Calculated properties

LiC2HO2 (P-1), (010) surface, 9.4 Å film
functional: DFT-r2SCAN
conduction band minimum below the vacuum level: 3.07 eV